[RuF2(OH)4]²⁻ dianion in the aqueous phase, octahedral, triplet
functional: B3LYP-D4/C-PCM with 12 explicit outer waters
average first-shell Ru–F distance: 2.007 angstrom
d_avg(Ru–OH): 1.976 angstrom
count of donated hydrogen bonds to outer-sphere water: 4
count of accepted hydrogen bonds from outer-sphere water: 10

[RuF4(OH)(H2O)]²⁻ dianion in the aqueous phase, octahedral, doublet
functional: B3LYP-D4/C-PCM with 12 explicit outer waters
average first-shell Ru–F distance: 2.041 angstrom
d_avg(Ru–OH): 1.977 angstrom
mean ruthenium–oxygen distance for inner-sphere water ligands: 2.102 angstrom
count of donated hydrogen bonds to outer-sphere water: 3
count of accepted hydrogen bonds from outer-sphere water: 11

[RuF4(H2O)2]²⁻ dianion in the aqueous phase, octahedral, singlet
functional: B3LYP-D4/C-PCM with 12 explicit outer waters
average first-shell Ru–F distance: 2.143 angstrom
mean ruthenium–oxygen distance for inner-sphere water ligands: 2.162 angstrom
count of donated hydrogen bonds to outer-sphere water: 4
count of accepted hydrogen bonds from outer-sphere water: 12

aqueous [RuF3(H2O)3], octahedral, doublet
functional: B3LYP-D4/C-PCM with 12 explicit outer waters
average first-shell Ru–F distance: 1.994 angstrom
mean ruthenium–oxygen distance for inner-sphere water ligands: 2.084 angstrom
count of donated hydrogen bonds to outer-sphere water: 6
count of accepted hydrogen bonds from outer-sphere water: 6